zinc-blende aluminum arsenide, Al_As defect, spin state with total moment 0 μB for defect charge +4 and 1 μB for defect charge +3; r2SCAN meta-GGA (remark: one charge is never the lowest (negative U); one charge would lose its carrier to a band; such values missed their lab check); full width at half maximum of the emission band at 0 K for electron capture at charge +4 0.20 eV
BN in F-43m, Mn on B's site, net spin 1 μB at charge +1 and 2 μB at charge 0, in a metastable form at charge 0; r2SCAN meta-GGA (remark: a lower electronic state was found; such values missed their lab check); full width at half maximum of the emission band at 0 K for electron capture at charge +1 0.47 eV; PL band width W(0 K) for hole capture by the 0 state 0.52 eV